Crystal  Case  Theory  Remark  Pd 3d5/2 binding energy (referenced to the Fermi level, calibrated to one measured line) [eV]  EB(Pd 3d5/2) − EB(substrate Pd 3d5/2) [eV]
Pd(111) (clean surface)  surface Pd atom (bonded to 9 Pd, and to 2 C of the adsorbate; 0.1 Å above the adsorbate-free surface's top heavy atom; one of 2 alike) beside intact adsorbed pyridine, adsorbate coverage of 0.95 per nm²  PBEsol ΔSCF on r2SCAN+rVV10 geometries  its lab check passed, but had no case like this  335.64  0.56